DFT results

Crystal	Theory	Remark	Electron barrier [eV]	Hole barrier [eV]
Hf3Rh5 on AlN(000-1)	r2SCAN with HSE06 band edges	this method failed its lab check	2.37	3.24
NbCrN on Ge(111)	r2SCAN with HSE06 band edges	this method failed its lab check	0.50	0.15
CoAl/InAlAs2(110) interface	r2SCAN with HSE06 band edges	this method failed a lab check: a barrier's change between two contacts on one III–V crystal; this method failed a lab check: a barrier's change between two nitrides or other such compounds on Si or Ge	0.52	0.84
Ti/CdSe(10-10) interface	r2SCAN with HSE06 band edges	this method failed a lab check: a barrier's change between two contacts on one III–V crystal; this method failed a lab check: a barrier's change between two nitrides or other such compounds on Si or Ge	-0.28	1.70